DFT results

Crystal	Symmetry	Case	Functional	Result
Ta9Co8CuGa2Ge7	I-4m2	-	r2SCAN	modulus of rigidity 110 GPa; Young's modulus E 278 GPa
RbLiHgTe2	Pnma	-	HSE06+D3	formation energy from the elements -0.86 eV atom⁻¹
(112) HoScHg surface	Pnma	-	PBEsol	work function 3.59 eV
ZnIn3AsSe4	P1	-	r2SCAN+rVV10	lowest optical phonon frequency at Γ 62 1/cm; highest optical phonon frequency for q → 0 including the nonanalytic term 245 1/cm; maximum principal static relative permittivity 11.2
Ta8WRe3Au12	P4mm	-	r2SCAN	magnetic moment 0.00 Bohr magnetons per atom
Bi2HfO4S	Pc	-	r2SCAN+rVV10	formation energy from the elements -2.11 eV atom⁻¹
Li5Cu3Ti3GeO12	P-1	-	r2SCANh	average volume per atom 9.8 Å^3/atom
ZnAl2Sb2Te	Cmc21	temperature: 300	Boltzmann equation in PET-MAD, on a structure that the potential relaxed and DFT didn't	average lattice thermal conductivity at 300 K from the Boltzmann transport equation with a machine-learned potential 14.05 W/m·K; maximum directional lattice thermal conductivity κ_lat at T = 300 K (BTE with MLIP force constants) 14.92 W/m·K; phonon thermal conductivity κ_ph in the direction where it is lowest, from the Boltzmann equation with an ML potential at 300 K 13.49 W/m·K; highest-to-lowest directional ratio of lattice thermal conductivity κ_l at 300 K obtained by solving the BTE with a machine learning potential (MLP) 1.11; isotropic average of κ_l at 300 K in the absence of isotopic disorder (MLFF-based Boltzmann transport calculation) 14.51 W/m·K; avg. phonon linewidth/frequency (300 K, BTE, ML potential) 1.01 %